Computed values

r²SCAN+rVV10//rev-vdW-DF2 run on AlClF2(a) → AlClF(a) + F(a) on the Al-terminated (10-11) face of Ni2Al3 (remark: the same calculation in rev-vdW-DF2 missed its lab check) finished: activation energy from the adsorbed reactant = 0.64 eV, TS energy vs. gas-phase reactant = -2.17 eV
HSE06 on r²SCAN+rVV10 geometries run on Lu-doped antipolar orthorhombic Pbca ZrO2 with 6.25% Lu on the cation sites and 1.56% charge-compensating O vacancies on the O sites, clamped to the polar phase's (111) plane at -2% biaxial strain, in its own lowest orientation, one quasi-random Zr30Lu2O63 cell (remark: not checked against measurements) finished: energy relative to the polar orthorhombic Pca2_1 film = -5.7 meV per formula unit
r2SCAN meta-GGA run on InGaZnO4:Mn (R3m, 11.1% substitution on the Zn site, [Mn] = 1.4×10²¹ cm⁻³), crystal with Ga and Zn in separate layers, periodic array of neutral dopants, at the undoped r2SCAN lattice, no spin-orbit coupling (remark: not checked against measurements; the valence band edge is ill-defined) finished: calculated mean energy of the second-lowest majority-spin Mn d gap level relative to the VBM = 1.20 eV, calculated bottom of the second-lowest majority-spin Mn d level in the gap (above the valence band edge) = 1.15 eV, calculated top of the second-lowest majority-spin Mn d level in the gap (above the valence band edge) = 1.25 eV, occupation of the second-lowest Mn d gap level in the majority-spin channel = 100 %, share on Mn of the second-lowest majority-spin Mn d level in the gap = 69 %
r2SCAN meta-GGA run on TiB2 (titanium diboride) [P6/mmm, no. 191], diffusion of interstitial Ge finished: germanium Bader net charge in the minimum-energy state = -0.74 e, magnetic moment of Ge in the lowest-energy state = 0 μ_B, relaxation volume Ω_rel of the lowest-energy state = 20.5 Å3, shortest Ge–B interatomic distance in the most stable configuration = 1.94 angstrom, shortest Ge–Ti interatomic distance in the most stable configuration = 2.45 angstrom
r²SCAN ΔSCF on r²SCAN+rVV10 geometries run on bare NiAl(110), N atom (in a molecule with no bond to the surface; bonded to 2 C and Ta; N-C 1.44 to 1.45 Å, N-Ta 2.04 Å; one of 4 alike) of intact adsorbed Ta(NMe2)5, coverage 1.08 per nm² (remark: not checked against measurements; the hole is probably overscreened in this small cell) finished: core-level N 1s binding-energy shift (relative to N bonded to 2 C and Ta in gaseous Ta(NMe2)5, a mean over 4 such atoms, after adding the adsorbate-free surface's work function) = -0.40 eV, final-state (screening) part of the N 1s shift (relative to N bonded to 2 C and Ta in gaseous Ta(NMe2)5, a mean over 4 such atoms, after adding the adsorbate-free surface's work function) = -1.13 eV
HSE06 hybrid DFT run on orthorhombic Hf0.5Zr0.5O2(100) film on an amorphous SiO2 substrate, O atom (bonded to 2 Zr at 2.12 to 2.29 Å and 2 Hf at 2.16 to 2.18 Å; 2.5 Å from the defect's centre; 5.2 Å into the orthorhombic Hf0.5Zr0.5O2 from the interface) at an O vacancy (charge 0; 4.5 Å into the orthorhombic Hf0.5Zr0.5O2 from the interface) in a stack (remark: one small model of the interface; the alloy is an ordered stand-in) finished: ground-state intrinsic atomic orbital charge q_IAO of O = -0.78 e
r2SCAN meta-GGA run on a-GaZnO (Ga:Zn = 2:1), O atom (bonded to 2 Ga and 1 Zn; 3.57 Å from the defect) at interstitial H (charge -1; as a hydroxyl; nearest metals Ga at 2.5 Å, Ga at 2.5 Å, Ga at 2.6 Å, Ga at 3.0 Å and Ga at 3.1 Å) (remark: not checked against measurements; a learned potential made the glass; metals trap two of the electrons; includes a lasting rearrangement of the glass; without the cell's charged background, about 0.2 eV higher per unit of positive charge; with the core hole its sign may differ) finished: O 1s BE shift (initial state only) vs. mean O BE of the defect-free film = 0.14 eV, O 1s binding energy shift without final-state effects, relative to the same atom in the absence of the defect = -0.13 eV
DD-r²SCAN run on quartz (silicon dioxide) [P3221, no. 154], C-K pair (C_{O}–K_{i}), in its lowest form at each charge (remark: not checked against measurements) finished: donor level (+/0) above E_v = 5.49 eV
r2SCAN meta-GGA run on Mo (molybdenum) [Im-3m, no. 229], H_i–H_i defect pair, 108-site supercell, 2.20 Å apart, sharing 2 host neighbours, each H beside 4 Mo (remark: not checked against measurements) finished: E_bind (> 0 attractive, < 0 repulsive) = 0.021 eV
r²SCAN on HSE06 geometries run on anatase titania [I41/amd, no. 141], Ti-site Cr (Cr_{Ti}), charge +1, spin 1/2, about Cs symmetry, nucleus: O with 1 Cr at 1.78 Å and 2 Ti at 2.02 to 2.03 Å, 1.78 Å from the atom with the most spin finished: C_Q(¹⁷O) = -1.94 MHz, atomic spin population (Voronoi partitioning) = -0.019 electrons
r2SCAN meta-GGA run on a-InZnO (In:Zn = 5:1), O atom (bonded to 4 In and 1 Zn at 2.11 to 2.47 Å), defect-free, quenched sample 3 (remark: such values missed their lab check; a learned potential made the glass) finished: ¹⁷O quadrupolar coupling constant C_Q = -2.61 MHz, asymmetry parameter η of the electric field gradient tensor = 0.12
r2SCAN meta-GGA run on Zn at the Σ5 (310)[001] symmetric tilt grain boundary in fcc Rh, substituting for Rh, 1.09 solute atoms per nm² finished: minimum Zn-Rh internuclear distance = 2.43 angstrom, q_Bader(Zn solute) = 0.46 e, grain boundary expansion relative to the clean boundary, measured along the boundary normal = -0.01 angstrom
r²SCAN on HSE06 geometries run on monoclinic hafnium dioxide [P21/c, no. 14], Nb-Sc pair (Nb_{Hf}–Sc_{Hf}), charge -1, spin 1/2, about C1 symmetry finished: total spin population on the Hf atoms = 0.05 electrons, total spin population on the Nb atoms = 0.75 electrons, total spin population on the O atoms = 0.19 electrons, total spin population on the Sc atoms = 0.01 electrons
HISS run on Ge vacancy near the SiO2/Si0.75Ge0.25(110) interface (Si0.75Ge0.25 strained to Si), 6.5 Å into the Si0.75Ge0.25 from interface 2, at a site bonded to 1 Ge + 3 Si, Fermi level at the VBM of Si0.75Ge0.25, against Ge (remark: one site in one model; includes a wider rearrangement of the stack; not checked against measurements) finished: E_form(q = 0) = 3.89 eV, E_form(q = -1) = 4.59 eV, E_form(q = -2) = 5.71 eV
HSE06 on r²SCAN geometries run on amorphous indium gallium zinc oxide with an atomic ratio of In:Ga:Zn = 10:1:1, O atom (bonded to 4 In; 3.95 Å from the defect) at interstitial H (charge -1; as H on metal; nearest metals In at 1.9 Å, In at 2.2 Å, Ga at 2.9 Å, Zn at 2.9 Å and In at 3.1 Å) (remark: such values missed their lab check; a learned potential made the glass; usually not the lowest form at this charge; the sign means little, as η is near 1) finished: ¹⁷O quadrupolar coupling constant C_Q = -1.06 MHz
r²SCAN-D4/SMD//B3LYP-D4 run on the aqueous cleavage of the Si-N bond of Si(NHSiH3)2(NH2)-NHSiH3 (a cluster model of silicon nitride) by H2F3⁻, 3 further explicit waters, etchant at 1 mol/L, associative path (remark: this method missed its lab check) finished: ΔG(separated reactants → reactant complex) at 25 °C = -12.6 kJ mol⁻¹, first transition-state free energy referenced to the reactants at infinite separation (silicon–fluorine bond formation, 25 °C) = 17.6 kJ mol⁻¹, Gibbs free energy of the first intermediate (adduct) relative to the separated reactants at 25 °C = -49.9 kJ mol⁻¹, ΔG‡ of TS2 (2 H transfers) measured from the separated reactants at 25 °C = -24.7 kJ mol⁻¹, relative Gibbs energy of the adduct INT2 (25 °C, separated reactants as zero) = -34.0 kJ mol⁻¹, G(INT3, adduct) − G(separated reactants) at 25 °C = -33.8 kJ mol⁻¹
r2SCAN meta-GGA run on β-Ga2O3 (C2/m) containing B_Ga defects at 6.3×10²⁰ cm⁻³ (1.67% of all Ga sites), periodic array of neutral dopants, site beside 4 O, at the undoped r2SCAN lattice, site symmetry m, no spin-orbit coupling (remark: the same calculation in HSE06 missed its lab check; another form is close in energy, and other methods may prefer it; other states lie between the host-like edges) finished: calculated change in the gap between the host-like VBM and CBM on doping = 0.021 eV
r²SCAN on r²SCAN+rVV10 geometries run on bare AlN(10-10), Al atom (in C4H10Al; bonded to 2 C, and to 2 N of the surface) of reacted AlEt3 (split into C4H10Al (on Al and N) and C2H5 (on Al)), coverage 1.08 per nm² (remark: other products may be lower) finished: ground-state partial charge on Al from Bader analysis = 2.32 e, final-state partial charge on Al from Bader analysis, including the charge of the core hole = 2.33 e, Bader electrons gained by the adsorbate upon core-hole creation (overestimates the charge transfer) = 0.42
r2SCAN meta-GGA run on Mo on Hf's site in a stack of monoclinic HfO2(010) between Mo(110) electrodes, 10.4 Å from the electrode's outer plane at interface 1, in the monoclinic HfO2, at a site bonded to 7 O, 9.4×10¹³ per cm² (remark: one site in one model; not checked against measurements) finished: formation energy at the electrode's Fermi level (against bcc Mo and hcp Hf) = 5.75 eV
HSE06 hybrid DFT run on zincblende indium(III) phosphide, diffusion of the S_{P}-V_{P} complex, path: the lowest for long-range travel, charge +2 (remark: the pair may not be bound; the same calculation in r2SCAN missed its lab check) finished: lowest principal value of the migration dipole tensor, P_saddle − ⟨P_ground⟩ with the ground state averaged over its orientations (positive when it dilates the lattice) = -2.4 eV, middle eigenvalue of ΔP = P_saddle − ⟨P_ground state⟩, with ⟨ ⟩ the average over orientations (positive for lattice expansion) = -1.0 eV, largest eigenvalue of ΔP_ij = P_ij(saddle) − ⟨P_ij(ground state)⟩ averaged over orientations (positive for lattice expansion) = 12.9 eV
r2SCAN meta-GGA run on amorphous In-Ga-Zn oxide (In:Ga:Zn = 2:1:3), O atom (bonded to 1 Ga and 3 Zn at 1.95 to 2.09 Å), defect-free, quenched sample 7 (remark: such values missed their lab check; a learned potential made the glass) finished: ¹⁷O quadrupolar coupling constant C_Q = 3.28 MHz, asymmetry parameter η of the electric field gradient tensor = 0.39
r2SCAN meta-GGA run on reconstructed a-Al2O3 surface with OH, further modified with 3.6 HCl per nm², recoil ejection of AlCl(OH2) from the surface, kick along the outward normal to the group AlCl(OH2) as a whole, which has 3 Al-O bonds to the surface and whose Al lies 1.47 Å below the highest atom, 1.11 nm² cell at 0 K (remark: not checked against measurements; a learned potential made the glass) finished: frozen-fragment dissociation energy for loss of neutral AlCl(OH2) = 12.11 eV
HSE06 hybrid DFT run on ordered Hf0.5Zr0.5O2 [Pc, no. 7], Al-N pair (Al_{Zr}–N_{O}), polar orthorhombic phase, Hf and Zr in alternate (001) planes, charge +3, spin 1/2, on the O site with 1 Hf and 2 Zr at a mean 2.11 Å, about C1 symmetry, nucleus: O with 1 N at 1.35 Å and 2 Hf at 2.22 to 2.30 Å, 1.35 Å from the atom with the most spin finished: isotropic hyperfine parameter a for ¹⁷O = -12.6 MHz, A_dip(¹⁷O) (A∥ = A_iso + 2A_dip) = -22.4 MHz, C_Q(¹⁷O) = -13.2 MHz, η_Q = 0.54, atomic spin population (Voronoi partitioning) = 0.119 electrons, s-orbital spin population in the atom's PAW sphere = 0.002 electrons
LAK on r²SCAN geometries run on amorphous In-Zn oxide (In:Zn = 2:1), O atom (bonded to 3 In; 3.18 Å from the defect) at interstitial H (charge +1; as a hydroxyl; nearest metals Zn at 2.3 Å, In at 2.6 Å, In at 2.7 Å, In at 2.7 Å and In at 2.8 Å) (remark: such values missed their lab check; a learned potential made the glass; the structure isn't a minimum in HSE06) finished: ¹⁷O quadrupolar coupling constant C_Q = 3.16 MHz